DFT results

Compound & Symmetry & lab value & Method & Result \\
\hline
Ga3ZnSc3 & C2/m, no. 12 & - & r²SCAN & ρ_calc 5.16 g/cc; formation energy with respect to competing phases 25 meV/atom; cohesive energy 3.78 eV atom⁻¹; DOS at EF 0.48 per eV per atom \\
MoNa3O3F3 & R3, no. 146 & - & r²SCAN & ρ_calc 3.42 g/cc; formation energy with respect to competing phases -22 meV/atom; cohesive energy 4.64 eV atom⁻¹ \\
magnesium zirconate & R-3, no. 148 & - & r²SCAN & ρ_calc 4.68 g/cc; formation energy with respect to competing phases 70 meV/atom; cohesive energy 6.55 eV atom⁻¹ \\
ThCu2Sr2Se5 & C2/m, no. 12 & - & r2SCAN+rVV10 & ρ_calc 6.26 g/cc; formation energy with respect to competing phases 7 meV/atom; cohesive energy 4.82 eV atom⁻¹ \\
sodium orthoantimonate & P2/c, no. 13 & - & r2SCAN+rVV10 & ρ_calc 4.42 g/cc; formation energy with respect to competing phases -104 meV/atom; cohesive energy 4.07 eV atom⁻¹ \\
Gd2Ge2O7 & P1 & Gd2Ge2O7 (phase not stated): density 6.7 g/cm³ & r²SCAN & ρ_calc 6.63 g/cc; formation energy with respect to competing phases 8 meV/atom; cohesive energy 6.02 eV atom⁻¹ \\
Cu2CdGeTe3Se & Cm & - & r2SCAN+rVV10 & ρ_calc 6.00 g/cc; formation energy with respect to competing phases 25 meV/atom; cohesive energy 3.22 eV atom⁻¹ \\
Zn2Ba3P4 & C2/m, no. 12 & - & r²SCAN & ρ_calc 4.74 g/cc; formation energy with respect to competing phases 10 meV/atom; cohesive energy 3.53 eV atom⁻¹; DOS at EF 0.05 per eV per atom \\
GaCo2Fe8 & C2/m, no. 12 & - & r²SCAN & ρ_calc 8.15 g/cc; formation energy with respect to competing phases 32 meV/atom; cohesive energy 4.62 eV atom⁻¹ \\
B2 MgAg & Pm-3m & density 6.07 g/cm³ (beta', single crystal, 200 K) & r²SCAN & ρ_calc 6.09 g/cc; formation energy with respect to competing phases -29 meV/atom; cohesive energy 2.50 eV atom⁻¹; DOS at EF 0.27 per eV per atom \\
CaNi2O10P2 & C2/m, no. 12 & - & r2SCAN+U & ρ_calc 3.76 g/cc; formation energy with respect to competing phases 71 meV/atom; DOS at EF 0.18 per eV per atom \\
Al3Sc7 & Immm, no. 71 & - & r²SCAN & ρ_calc 3.04 g/cc; formation energy with respect to competing phases 16 meV/atom; cohesive energy 4.22 eV atom⁻¹; DOS at EF 0.83 per eV per atom \\